Simulation summary

- NaFeO$_2$ (sodium ferrite) [R-3m, no. 166], uniaxial [0001] strain of +0.8%: LDA mean transverse strain -0.175 %
- Nb$_3$N$_5$ (niobium nitride) [Cmcm, no. 63], uniaxial [100] strain of +2.4%: CHGNet 0.3.0 (machine-learned potential) volume 13.4 Å³/atom
- TiPt2NiSi4 [Pm], +1% biaxial strain in the (010) plane: PBEsol volume 14.4 Å³/atom
- Ru$_2$Si (ruthenium silicide) [P6$_3$/mmc, no. 194]: PBE magnetic moment 0.21 μB/atom
- PbSi$_3$C$_3$Sn [P3m1, no. 156], -1.6% (0001) biaxial strain: r2SCAN+rVV10 lattice constant a 3.071 Å, lattice constant c 14.33 Å, density 6.332 g/cm³, mean distance to the nearest neighbour 2.033 Å, shortest distance from C to its first shell of neighbours 1.870 Å, longest distance from C to its first shell of neighbours 1.906 Å
- LiCuO$_2$ (lithium copper oxide) [C2/m, no. 12], at 2.5 GPa: PET-OMAD-S+D3(BJ) (machine-learned potential) lowest optical phonon at the zone centre (negative if imaginary) 191.6 cm⁻¹
- WMoSe$_4$ (tungsten molybdenum selenide), nanosheet, uniaxial strain ε$_{yy}$ = +0.75%, y in-plane and ⊥ shortest lattice vector: MACE-MPA-0 (machine-learned potential) lowest optical phonon at the zone centre (negative if imaginary) 101.8 cm⁻¹
- Sc$_2$InN$_3$ (scandium indium nitride) [P-3m1, no. 164], uniaxial [0001] strain of -2%: PBEsol hole mass (harmonic mean over directions) 0.553 m_e, energy relative to the unstrained cell 5.057 meV/atom, uniaxial stress, positive in tension -6.876 GPa